First-principles data

Q: What does DFT (PBEsol) give for NaLaHf<sub>2</sub>O<sub>6</sub> [#123]?
A: The shear modulus (VRH average) is 85.31 GPa, the E<sub>Hill</sub> is 220.2 GPa, the elastic stiffness coefficient c<sub>11</sub> is 335.9 GPa, the elastic stiffness coefficient c<sub>12</sub> is 65.62 GPa and the elastic stiffness coefficient c<sub>13</sub> is 104.2 GPa.